* Y$_{3}$Zr$_{2}$Sb$_{3}$ (P6$_{3}$/mcm): r2SCAN+rVV10 net magnetic moment μ 0.00 μ_B/atom